Relaxed structures from a DFT study of an In vacancy near the interface of Al2O3 on cation-terminated In0.5Ga0.5As(001)

They can include metastable forms and reference structures, such as a clean host or a free molecule. Learned potentials proposed many of the starting structures, and made any amorphous part.

A periodic cell (Al58As48Ga28H2In27O98, charge +1), relaxed in r2SCAN:
261
Lattice="11.849 0 0 0 11.7451 0 0.4268 0.5867 31.418" pbc="T T T"
In 0.42 0.139 0.047
Ga 9.337 3.468 0.005
O 7.873 10.564 0.15
In 11.031 5.912 0.205
Ga 2.598 3.36 0.33
In 6.214 0.133 0.468
Ga 2.815 9.071 0.85
Ga 8.971 9.207 0.817
As 4.378 4.755 1.527
As 7.809 1.962 1.598
As 1.376 7.286 1.706
As 7.491 7.457 1.776
As 10.558 10.736 1.833
As 4.38 10.644 1.941
As 1.588 1.738 1.98
In 5.962 3.252 3.022
Ga 9.108 0.438 3.136
Ga 3.021 6.109 3.122
As 0.071 3.28 3.161
In 0.13 9.062 3.208
In 5.958 9.039 3.301
Ga 3.035 0.334 3.43
Ga 8.639 6.436 3.61
As 1.682 4.508 4.623
As 7.706 10.595 4.587
As 4.533 1.783 4.705
As 10.517 1.861 4.677
As 7.57 4.586 4.695
As 4.329 7.547 4.711
As 10.376 7.653 4.759
As 1.722 10.473 4.755
In 6.097 0.238 6.139
In 0.123 6.065 6.135
In 0.153 0.255 6.174
Ga 3.099 3.149 6.173
Ga 9.054 3.242 6.179
In 5.997 6.132 6.18
Ga 3.073 9.049 6.224
Ga 8.979 9.152 6.177
As 7.682 1.732 7.604
As 4.413 4.652 7.633
As 1.69 7.567 7.626
As 7.61 7.644 7.606
As 4.462 10.544 7.623
As 10.36 10.577 7.633
As 1.728 1.727 7.651
As 10.369 4.683 7.662
Ga 3.096 0.256 9.105
Ga 9.009 0.28 9.121
In 6.059 3.197 9.086
In 11.965 3.19 9.132
Ga 3.065 6.128 9.103
Ga 8.988 6.178 9.086
In 6.021 9.081 9.131
In 11.935 9.057 9.091
As 7.638 4.704 10.546
As 1.686 10.543 10.536
As 4.452 1.739 10.556
As 10.372 1.721 10.597
As 1.693 4.701 10.57
As 4.436 7.568 10.571
As 10.358 7.593 10.579
As 7.64 10.547 10.569
In 6.076 0.306 12.043
Ga 3.067 3.226 11.997
Ga 9.011 3.244 12.019
Ga 3.023 9.039 11.973
Ga 8.981 9.051 12.035
In 11.967 0.243 12.085
In 6.064 6.144 12.085
In 11.958 6.145 12.098
As 4.414 10.506 13.352
As 1.683 1.824 13.476
As 7.651 1.826 13.493
As 4.434 4.655 13.491
As 10.335 10.487 13.501
As 10.376 4.648 13.553
As 7.67 7.597 13.574
As 1.683 7.654 13.552
Ga 3.095 0.277 14.746
Ga 9.013 0.302 14.891
Ga 3.071 6.128 14.935
In 6.004 9.147 14.903
In 5.988 3.2 15.024
In 11.953 3.219 15.112
Ga 9.035 6.079 15.072
In 11.824 8.998 15.082
As 1.629 10.714 16.204
As 4.513 1.473 16.333
As 7.476 10.782 16.301
As 4.513 7.57 16.38
As 10.388 1.584 16.497
As 7.665 4.555 16.529
As 1.787 4.721 16.486
As 10.395 7.445 16.689
Ga 2.918 9.067 17.41
Ga 8.775 9.131 17.495
Ga 3.087 2.918 17.625
In 6.436 6.456 17.796
In 0.447 0.488 18.025
Ga 8.897 2.826 18.006
O 1.536 8.023 18.143
In 6.099 0.406 18.291
In 0.524 6.2 18.314
O 7.392 8.183 18.381
O 1.634 2.138 18.575
O 7.869 1.507 18.924
O 4.356 3.346 18.933
H 9.669 3.715 19.015
O 2.832 10.038 19.084
O 8.767 10.185 19.115
O 3.381 6.035 19.504
O 4.349 0.718 19.595
Al 1.371 9.003 19.585
O 5.75 10.272 19.662
O 0.751 4.636 19.761
Al 4.595 4.854 19.779
O 6.086 5.848 19.784
Al 7.243 9.316 19.755
O 11.519 9.35 19.827
O 11.687 11.777 19.954
Al 1.176 2.966 20.066
Al 10.214 10.659 20.124
Al 4.061 10.803 20.143
O 11.82 6.973 20.465
Al 4.401 2.261 20.573
Al 8.041 1.488 20.748
O 11.493 2.514 20.815
O 6.301 2.216 20.895
O 2.29 8.334 20.942
Al 3.124 6.827 20.992
O 9.605 0.506 21.113
O 2.628 2.941 21.079
Al 0.489 5.525 21.248
O 7.222 8.227 21.188
Al 11.032 8.355 21.331
O 4.781 4.039 21.366
Al 6.228 6.729 21.355
O 9.617 9.56 21.409
O 8.595 3.11 21.498
Al 11.455 0.86 21.634
O 3.223 10.63 21.796
Al 10.325 3.295 21.938
Al 6.738 3.703 21.906
O 7.373 11.938 21.919
O 2.155 5.673 21.99
O 4.579 6.94 21.98
O 4.331 1.213 22.171
O 10.988 4.919 22.227
O 1.281 0.933 22.386
Al 3.102 4.087 22.429
O 6.955 5.453 22.354
O 9.92 7.404 22.459
Al 8.52 8.569 22.491
O 0.365 9.063 22.518
Al 2.185 9.259 22.465
Al 6.012 1.1 22.608
Al 9.008 11.503 22.804
Al 2.904 12.114 22.819
O 10.89 11.455 23.033
O 11.041 2.323 23.244
O 6.548 2.709 23.358
Al 10.304 6.04 23.477
O 1.637 3.752 23.598
O 2.913 8.109 23.629
O 4.191 4.754 23.693
O 8.576 9.977 23.668
Al 1.073 2.066 23.791
Al 3.838 6.566 23.795
O 7.624 7.703 23.826
Al 11.833 10.235 23.815
O 8.859 1.177 23.953
Al 7.289 6.003 24.042
O 1.819 10.342 24.065
O 8.974 5.19 24.233
O 6.189 0.473 24.381
O 2.824 1.29 24.363
O 11.785 6.372 24.419
Al 7.353 1.788 24.604
Al 1.217 5.119 24.71
O 5.313 6.813 24.729
Al 10.342 1.675 24.891
Al 2.428 8.987 25.092
Al 8.198 8.953 25.093
O 12.12 1.455 25.237
Al 5.064 4.646 25.239
O 6.823 4.787 25.244
O 2.663 5.95 25.241
O 11.044 9.563 25.236
O 6.376 9.556 25.398
O 9.491 7.578 25.54
Al 8.561 4.144 25.693
Al 11.428 7.777 25.682
O 10.26 3.357 25.769
Al 3.711 1.461 25.889
Al 5.418 8.166 25.884
Al 6.093 11.236 25.856
O 4.642 3.027 25.978
O 7.848 2.525 26.079
O 1.267 8.323 26.21
O 3.753 8.765 26.216
O 9.773 0.5 26.277
O 1.069 4.308 26.292
O 4.592 11.81 26.557
O 8.612 9.704 26.7
Al 10.307 10.502 26.707
Al 0.759 1.044 26.846
O 4.552 5.359 26.907
Al 2.647 5.11 27.009
O 11.158 6.56 27.015
Al 9.394 6.654 27.036
O 2.414 1.487 27.141
Al 11.451 3.668 27.063
O 6.579 7.486 27.089
O 12.105 11.172 27.07
O 8.746 5.04 27.238
O 6.963 12.054 27.215
Al 8.48 1.268 27.36
Al 2.62 8.113 27.597
Al 4.873 3.667 27.743
O 11.586 2.084 27.874
O 1.949 6.461 27.966
Al 7.65 8.839 28.039
Al 5.611 6.34 28.125
O 3.116 3.816 28.231
O 10.835 9.442 28.246
Al 12.136 6.217 28.402
O 4.182 7.57 28.412
Al 5.44 12.111 28.37
O 4.938 2.102 28.495
O 8.875 2.67 28.537
O 6.289 4.615 28.476
O 8.868 7.454 28.451
O 6.081 9.725 28.48
Al 12.216 10.423 28.633
Al 8.039 4.218 28.693
O 11.789 4.503 28.661
O 1.973 9.545 28.696
Al 3.111 1.945 28.77
O 9.231 12.05 28.826
Al 10.519 1.468 29.207
O 3.738 11.907 29.167
Al 5.194 8.574 29.443
Al 10.004 8.423 29.476
O 8.46 9.491 29.532
O 11.438 7.146 29.653
O 11.736 11.797 29.713
O 6.186 7.12 29.759
Al 3.026 10.49 29.782
Al 8.077 11.144 29.792
O 6.541 12.05 29.854
O 1.767 2.13 29.966
Al 0.672 3.525 29.973
O 8.328 4.802 30.392
O 10.946 2.709 30.554
O 4.157 9.367 30.601
H 4.035 3.179 30.839
O 1.418 4.667 31.099
O 10.314 8.552 31.252
O 2.134 10.816 31.273
In 6.935 6.175 31.41

A periodic cell (Al58As48Ga28H2In27O98, charge +1), relaxed in r2SCAN:
261
Lattice="11.849 0 0 0 11.7451 0 0.4268 0.5867 31.418" pbc="T T T"
Ga 9.112 3.076 0.072
Ga 2.867 3.609 0.084
In 0.7 0.093 0.214
O 7.93 10.629 0.153
In 11.431 6.636 0.318
In 6.123 0.018 0.456
Ga 3.035 9.125 0.87
Ga 9.046 9.34 0.853
As 4.423 4.931 1.451
As 7.6 1.85 1.607
As 10.273 4.689 1.751
As 1.523 7.533 1.826
As 7.608 7.512 1.759
As 10.613 10.882 1.887
As 4.436 10.65 2.037
Ga 2.562 0.445 2.777
As 11.884 3.197 3.005
In 5.835 3.284 3.032
Ga 2.979 6.095 3.148
Ga 9.032 0.487 3.155
Ga 8.873 6.099 3.3
In 6.002 8.977 3.281
In 0.074 9.167 3.354
As 4.197 1.737 4.412
As 1.476 4.603 4.534
As 10.37 2.021 4.623
As 7.436 4.663 4.648
As 7.643 10.63 4.563
As 4.274 7.589 4.677
As 10.245 7.646 4.664
As 1.718 10.658 4.666
In 5.885 0.334 5.941
Ga 2.965 3.157 6.013
In 11.91 0.351 6.074
Ga 8.873 3.322 6.144
In 11.851 6.181 6.109
Ga 2.987 9.151 6.143
Ga 8.91 9.154 6.116
In 5.915 6.171 6.157
As 7.521 1.749 7.5
As 4.282 4.664 7.526
As 10.286 10.629 7.54
As 1.634 1.788 7.589
As 10.272 4.727 7.607
As 1.624 7.641 7.564
As 7.538 7.677 7.572
As 4.397 10.607 7.554
Ga 3.012 0.305 9.037
Ga 8.899 0.311 9.022
In 5.942 3.237 9.008
Ga 2.981 6.156 9.028
In 11.862 9.127 9.03
In 11.876 3.24 9.078
Ga 8.914 6.212 9.05
In 5.949 9.133 9.073
As 10.276 1.748 10.52
As 4.373 1.772 10.511
As 1.616 4.741 10.524
As 7.55 4.724 10.488
As 4.366 7.597 10.503
As 10.297 7.638 10.526
As 1.622 10.585 10.493
As 7.573 10.583 10.521
Ga 2.964 9.066 11.926
In 6.009 0.342 11.996
In 11.886 0.285 12.025
Ga 2.994 3.26 11.954
Ga 8.933 3.265 11.967
In 5.993 6.177 12.033
Ga 8.921 9.085 11.991
In 11.892 6.187 12.056
As 4.362 10.529 13.317
As 1.619 1.845 13.439
As 7.593 1.844 13.463
As 4.377 4.678 13.455
As 10.316 4.67 13.507
As 7.616 7.617 13.531
As 1.635 7.676 13.52
As 10.281 10.514 13.466
Ga 3.044 0.299 14.717
Ga 8.963 0.322 14.867
Ga 3.024 6.146 14.912
In 5.959 9.17 14.868
In 5.935 3.222 14.995
Ga 8.986 6.096 15.041
In 11.778 9.023 15.047
In 11.904 3.25 15.076
As 1.596 10.719 16.188
As 4.481 1.478 16.315
As 7.446 10.781 16.29
As 4.485 7.582 16.355
As 10.352 1.605 16.472
As 7.622 4.562 16.511
As 1.757 4.723 16.475
As 10.368 7.452 16.661
Ga 2.894 9.073 17.393
Ga 8.748 9.125 17.482
Ga 3.073 2.92 17.627
In 6.399 6.462 17.791
In 0.422 0.508 17.993
Ga 8.868 2.833 17.996
O 1.532 8.015 18.146
In 6.091 0.402 18.281
In 0.508 6.196 18.315
O 7.374 8.175 18.383
O 1.627 2.132 18.584
O 7.863 1.5 18.928
O 4.348 3.331 18.942
H 9.636 3.723 19.009
O 2.839 10.03 19.082
O 8.769 10.166 19.112
O 3.394 6.021 19.512
O 4.358 0.706 19.606
Al 1.389 8.994 19.59
O 5.755 10.257 19.683
O 0.751 4.619 19.77
Al 4.604 4.836 19.787
O 6.094 5.833 19.79
Al 7.245 9.298 19.765
O 11.541 9.34 19.851
O 11.687 11.766 19.926
Al 1.183 2.955 20.081
Al 10.219 10.632 20.117
Al 4.068 10.789 20.147
O 11.823 6.955 20.47
Al 4.408 2.247 20.585
Al 8.054 1.473 20.752
O 6.313 2.204 20.91
O 11.51 2.493 20.857
O 2.306 8.318 20.948
Al 3.136 6.808 21.001
O 9.619 0.481 21.112
O 2.634 2.926 21.098
O 7.235 8.206 21.203
Al 0.497 5.51 21.255
Al 11.049 8.337 21.343
O 4.789 4.026 21.379
Al 6.239 6.708 21.363
O 9.626 9.528 21.404
O 8.615 3.089 21.517
Al 11.482 0.817 21.606
O 3.229 10.618 21.804
Al 6.757 3.688 21.918
O 7.394 11.934 21.941
Al 10.341 3.278 21.978
O 2.164 5.655 22
O 4.591 6.92 21.994
O 4.344 1.201 22.189
O 11.005 4.907 22.248
O 1.291 0.923 22.406
Al 3.112 4.075 22.446
O 6.974 5.438 22.37
O 9.949 7.389 22.492
Al 8.541 8.545 22.5
O 0.384 9.038 22.534
Al 2.202 9.24 22.473
Al 6.027 1.092 22.623
Al 9.035 11.491 22.811
Al 2.916 12.101 22.838
O 10.922 11.435 23.014
O 11.054 2.355 23.317
O 6.571 2.698 23.372
Al 10.331 6.021 23.509
O 1.661 3.739 23.638
O 2.923 8.086 23.643
O 4.203 4.74 23.715
O 8.615 9.958 23.673
Al 1.068 2.06 23.806
Al 3.857 6.55 23.81
Al 11.855 10.217 23.818
O 7.66 7.682 23.853
O 8.905 1.145 23.978
Al 7.313 5.982 24.061
O 1.839 10.323 24.078
O 8.999 5.169 24.27
O 6.221 0.467 24.4
O 2.847 1.262 24.392
O 11.802 6.339 24.475
Al 7.398 1.775 24.602
O 5.329 6.807 24.742
Al 1.239 5.09 24.766
Al 10.36 1.691 24.948
Al 8.238 8.941 25.102
Al 2.448 8.97 25.104
O 12.146 1.453 25.272
Al 5.075 4.632 25.264
O 6.835 4.782 25.274
O 2.682 5.932 25.289
O 11.084 9.558 25.256
O 6.418 9.553 25.402
O 9.535 7.568 25.577
Al 8.582 4.145 25.746
Al 11.455 7.756 25.724
Al 3.748 1.445 25.907
O 10.296 3.361 25.871
Al 5.453 8.167 25.883
Al 6.156 11.233 25.878
O 4.655 3.018 26.02
O 7.897 2.516 26.063
O 1.298 8.298 26.234
O 3.781 8.751 26.223
O 9.819 0.511 26.329
O 1.107 4.282 26.363
O 4.651 11.809 26.583
O 8.655 9.708 26.703
Al 10.351 10.509 26.711
Al 0.813 1.035 26.863
O 4.566 5.335 26.934
Al 2.67 5.093 27.066
O 11.184 6.553 27.09
Al 9.417 6.658 27.079
O 6.617 7.478 27.082
O 12.166 11.165 27.101
O 2.461 1.487 27.176
Al 11.496 3.643 27.156
O 7.032 12.05 27.239
O 8.731 5.068 27.282
Al 8.525 1.315 27.416
Al 2.658 8.074 27.598
Al 4.9 3.651 27.786
O 11.655 2.046 27.951
O 1.966 6.442 28.029
Al 7.674 8.862 28.032
Al 5.642 6.337 28.121
O 10.881 9.444 28.235
O 3.156 3.813 28.337
O 4.219 7.54 28.417
O 6.088 9.726 28.417
Al 5.486 12.088 28.368
O 4.968 2.083 28.536
O 6.272 4.639 28.544
Al 12.15 6.201 28.486
O 8.899 7.481 28.488
O 8.685 2.693 28.574
Al 0.447 10.373 28.64
Al 8.015 4.26 28.746
O 2.031 9.486 28.705
Al 3.149 1.902 28.815
O 11.841 4.479 28.758
O 9.355 12.1 28.894
O 3.77 11.876 29.182
Al 10.783 1.277 29.329
Al 5.253 8.566 29.409
Al 10.024 8.486 29.473
O 8.482 9.536 29.521
O 6.262 7.139 29.73
O 11.45 7.158 29.727
Al 3.089 10.435 29.779
Al 8.157 11.2 29.807
O 11.924 11.695 29.808
O 6.579 12.01 29.839
O 1.808 2.088 30.052
Al 0.709 3.497 30.081
O 8.413 4.809 30.452
O 10.97 2.643 30.61
O 4.249 9.341 30.587
H 4.055 2.911 31.071
O 1.574 4.601 31.162
O 10.484 8.823 31.2
O 2.229 10.716 31.281
In 7.108 6.323 31.397

A periodic cell (Al58As48Ga28H2In27O98, charge +2, net moment 1 μB), relaxed in r2SCAN:
261
Lattice="11.849 0 0 0 11.7451 0 0.4268 0.5867 31.418" pbc="T T T"
Ga 9.159 3.119 0.118
Ga 2.849 3.582 0.052
O 7.936 10.654 0.101
In 11.45 6.672 0.289
In 6.158 0.087 0.426
Ga 9.07 9.376 0.79
Ga 2.965 9.223 0.86
As 4.438 4.899 1.428
As 7.644 1.87 1.624
As 7.657 7.523 1.726
As 10.341 4.713 1.756
As 1.56 7.539 1.804
As 10.649 10.894 1.915
As 4.448 10.7 1.998
As 0.113 3.182 3.001
In 5.905 3.329 3.031
Ga 3.038 6.098 3.135
Ga 9.062 0.518 3.183
In 6.032 8.998 3.248
Ga 2.937 0.411 3.312
Ga 8.928 6.128 3.297
In 0.145 9.16 3.344
As 1.545 4.597 4.529
As 4.432 1.844 4.634
As 10.438 2.03 4.627
As 7.695 10.623 4.557
As 7.502 4.691 4.655
As 4.33 7.596 4.666
As 10.307 7.663 4.667
As 1.731 10.596 4.791
In 6.043 0.303 6.073
In 0.091 0.377 6.139
Ga 3.014 3.213 6.111
In 11.91 6.177 6.111
Ga 8.964 9.156 6.128
Ga 8.943 3.343 6.153
In 5.973 6.189 6.168
Ga 3.062 9.097 6.216
As 1.684 1.802 7.627
As 7.631 1.779 7.561
As 4.351 4.705 7.574
As 10.329 4.742 7.62
As 1.669 7.615 7.602
As 7.589 7.69 7.585
As 4.455 10.596 7.589
As 10.324 10.628 7.567
In 5.998 3.245 9.045
Ga 3.064 0.305 9.071
Ga 8.97 0.316 9.08
In 11.917 3.253 9.115
Ga 3.03 6.161 9.085
Ga 8.962 6.222 9.068
In 6.004 9.127 9.116
In 11.907 9.125 9.054
As 4.42 1.778 10.529
As 7.6 4.738 10.508
As 4.412 7.605 10.539
As 10.338 7.642 10.546
As 1.664 10.587 10.508
As 7.619 10.592 10.549
As 10.334 1.757 10.56
As 1.658 4.745 10.557
In 6.047 0.344 12.025
Ga 3.033 3.259 11.981
Ga 8.972 3.273 11.994
Ga 3 9.072 11.952
Ga 8.96 9.087 12.017
In 11.935 0.283 12.059
In 6.036 6.177 12.064
In 11.926 6.191 12.084
As 4.393 10.535 13.334
As 1.657 1.849 13.46
As 7.626 1.853 13.479
As 4.41 4.682 13.47
As 10.347 4.676 13.527
As 1.664 7.686 13.536
As 10.315 10.518 13.484
As 7.648 7.625 13.551
Ga 3.071 0.298 14.736
Ga 8.989 0.326 14.881
Ga 3.05 6.152 14.922
In 5.982 9.171 14.889
In 5.962 3.225 15.012
In 11.926 3.246 15.094
Ga 9.011 6.1 15.057
In 11.803 9.025 15.069
As 1.615 10.726 16.2
As 4.501 1.485 16.321
As 7.465 10.79 16.297
As 4.498 7.587 16.368
As 10.372 1.604 16.485
As 7.646 4.568 16.519
As 1.773 4.732 16.474
As 10.381 7.459 16.673
Ga 2.9 9.074 17.408
Ga 8.758 9.132 17.494
Ga 3.075 2.923 17.618
In 6.414 6.463 17.793
In 0.43 0.498 18.015
Ga 8.881 2.834 18.002
O 1.529 8.02 18.15
In 6.09 0.404 18.285
In 0.509 6.2 18.308
O 7.377 8.183 18.382
O 1.628 2.137 18.573
O 7.864 1.504 18.923
O 4.343 3.34 18.936
H 9.645 3.727 19.014
O 2.823 10.034 19.091
O 8.761 10.173 19.123
O 3.388 6.034 19.51
O 4.345 0.709 19.598
Al 1.37 8.995 19.595
O 5.743 10.263 19.676
O 0.755 4.632 19.76
Al 4.596 4.846 19.779
O 6.086 5.842 19.788
Al 7.235 9.307 19.762
O 11.517 9.339 19.841
O 11.68 11.766 19.945
Al 1.175 2.962 20.064
Al 10.211 10.641 20.125
Al 4.057 10.794 20.147
O 11.818 6.964 20.473
Al 4.393 2.255 20.569
Al 8.045 1.475 20.744
O 11.495 2.502 20.818
O 6.299 2.201 20.899
Al 3.131 6.821 20.998
O 2.296 8.327 20.954
O 9.607 0.491 21.12
O 2.621 2.934 21.089
Al 0.499 5.517 21.247
O 7.225 8.214 21.198
Al 11.032 8.342 21.34
O 4.781 4.032 21.369
Al 6.23 6.717 21.359
O 9.617 9.548 21.424
O 8.596 3.098 21.498
Al 11.455 0.841 21.623
O 3.223 10.621 21.812
Al 10.326 3.286 21.934
Al 6.738 3.691 21.9
O 7.375 11.928 21.922
O 2.162 5.665 22
O 4.584 6.933 22
O 4.328 1.215 22.172
O 11 4.907 22.229
O 1.276 0.921 22.391
Al 3.105 4.078 22.435
O 6.964 5.438 22.355
O 9.928 7.391 22.488
Al 8.521 8.55 22.499
O 0.367 9.049 22.523
Al 2.187 9.247 22.479
Al 6.012 1.099 22.594
Al 9.005 11.486 22.806
Al 2.906 12.115 22.816
O 10.889 11.448 23.049
O 11.039 2.327 23.254
O 6.549 2.706 23.359
Al 10.325 6.014 23.485
O 1.641 3.746 23.623
O 4.185 4.745 23.706
O 2.9 8.085 23.652
O 8.567 9.958 23.681
Al 1.066 2.062 23.786
Al 3.835 6.552 23.792
O 7.62 7.672 23.841
Al 11.829 10.213 23.815
O 8.857 1.167 23.957
Al 7.329 5.961 24.036
O 1.808 10.316 24.089
O 8.994 5.157 24.245
O 6.182 0.468 24.373
O 2.822 1.28 24.369
O 11.787 6.335 24.465
Al 7.35 1.78 24.598
Al 1.231 5.09 24.757
O 5.276 6.774 24.782
Al 10.348 1.667 24.881
Al 8.184 8.923 25.096
Al 2.413 8.965 25.113
O 12.123 1.465 25.242
O 11.039 9.522 25.229
Al 5.053 4.686 25.265
O 6.829 4.783 25.265
O 2.676 5.915 25.307
O 6.358 9.531 25.4
O 9.488 7.544 25.577
Al 8.565 4.125 25.712
Al 11.421 7.741 25.714
O 10.262 3.338 25.805
Al 6.08 11.219 25.83
Al 3.707 1.467 25.888
Al 5.403 8.146 25.904
O 4.621 3.043 26.012
O 7.844 2.506 26.088
O 1.262 8.283 26.24
O 3.739 8.748 26.244
O 9.782 12.224 26.261
O 1.084 4.28 26.35
O 4.587 11.806 26.55
O 8.6 9.682 26.7
Al 10.298 10.478 26.663
Al 0.766 1.03 26.836
O 4.555 5.331 26.98
O 12.129 11.147 27.023
Al 11.454 3.647 27.098
Al 2.647 5.083 27.071
O 11.156 6.526 27.073
Al 9.391 6.625 27.068
O 6.58 7.466 27.103
O 2.415 1.495 27.157
O 6.957 12.028 27.194
Al 8.475 1.234 27.33
O 8.753 5.009 27.271
Al 2.615 8.066 27.606
Al 4.89 3.639 27.778
O 11.601 2.058 27.894
O 1.936 6.428 28.04
Al 7.643 8.817 28.034
Al 5.63 6.316 28.148
O 10.835 9.4 28.173
Al 5.433 12.073 28.337
O 3.133 3.799 28.353
O 4.181 7.545 28.437
O 4.939 2.068 28.52
O 6.319 4.582 28.526
Al 12.117 6.179 28.471
O 8.87 7.434 28.485
O 6.083 9.713 28.467
O 8.905 2.627 28.563
Al 12.213 10.377 28.568
Al 8.075 4.187 28.729
O 11.8 4.46 28.73
O 1.953 9.494 28.709
Al 3.113 1.889 28.793
O 9.218 12.007 28.776
O 3.726 11.865 29.139
Al 10.483 1.445 29.171
Al 10.009 8.46 29.447
Al 5.206 8.563 29.437
O 8.452 9.467 29.549
O 11.689 11.73 29.643
O 11.402 7.123 29.719
O 6.207 7.114 29.756
Al 3.022 10.449 29.758
Al 8.071 11.131 29.76
O 6.526 12.008 29.827
O 1.753 2.043 30.037
Al 0.683 3.477 30.034
O 8.433 4.755 30.437
O 10.936 2.637 30.599
O 4.181 9.373 30.593
H 4.009 2.853 31.087
O 1.56 4.574 31.121
O 10.548 8.887 31.149
O 2.167 10.822 31.257
In 0.78 0.61 31.368
In 7.135 6.302 31.377
